First-principles data

## MnRhIr (P4mm, No. 99)
r2SCAN results
net magnetic moment μ: 0.00 μB per atom

## LaSBr (P2_1/c, No. 14)
r2SCAN+D4 results
net magnetic moment μ: 0.00 μB per atom

## Ti4Fe3Pd (Im-3m, No. 229)
r2SCAN results
net magnetic moment μ: 0.14 μB per atom

## La2NbReN6 (R3, No. 146)
r2SCAN+rVV10 results
net magnetic moment μ: 0.00 μB per atom

## KVMoO6 (P2_1, No. 4)
r2SCAN+rVV10 results
net magnetic moment μ: 0.00 μB per atom

## URh2As2 (P4/nmm, No. 129)
r2SCAN results
net magnetic moment μ: 0.12 μB per atom

## Heusler LuCu2In (Fm-3m, No. 225)
r2SCAN results
net magnetic moment μ: 0.00 μB per atom

## Hf4Os3Pd (Im-3m)
PBE results
net magnetic moment μ: 0.00 μB per atom

## CaLaAgS3 (C2/m)
r2SCAN+rVV10 results
net magnetic moment μ: 0.00 μB per atom

## CsKSn2F6 (Fm-3m)
r2SCAN results
net magnetic moment μ: 0.00 μB per atom

## LaIF2 (R-3m, No. 166)
r2SCAN+D4 results
net magnetic moment μ: 0.00 μB per atom

## LiSrF3 (R-3c)
HSE06 results
net magnetic moment μ: 0.00 μB per atom

## CaPtAs (I4_1md, No. 109)
r2SCAN results
net magnetic moment μ: 0.00 μB per atom

## Ba2Mn(HPO4)2(H2PO4)2 (P2_1/c, No. 14)
r2SCAN+U+rVV10 results
remark: the magnetic order is undecided
net magnetic moment μ: 0.17 μB per atom

## LaCo3Ga2 (P6/mmm, No. 191)
r2SCAN results
net magnetic moment μ: 0.00 μB per atom

## K4ScCr2F12 (I4_1md, No. 109)
r2SCAN results
net magnetic moment μ: 0.00 μB per atom

## antiperovskite Rb3AuO (Pm-3m, No. 221)
r2SCAN results
net magnetic moment μ: 0.00 μB per atom

## RbSnCl3 (P213)
r2SCAN results
net magnetic moment μ: 0.00 μB per atom

## Zn7Ga11Sn7P25 (P1)
r2SCAN results
net magnetic moment μ: 0.00 μB per atom

## AsSeI (C2)
r2SCAN+rVV10 results
net magnetic moment μ: 0.00 μB per atom

## Ra2BiO3I (R-3)
r2SCAN+rVV10 results
net magnetic moment μ: 0.00 μB per atom

## Sr2Bi2Fe4O11 (Amm2, No. 38)
r2SCAN results
net magnetic moment μ: 0.00 μB per atom

## Na2PtAs2 (Cmcm)
PBE results
net magnetic moment μ: 0.00 μB per atom

## TlAgHgTeSe (Pnma, No. 62)
PBEsol results
net magnetic moment μ: 0.00 μB per atom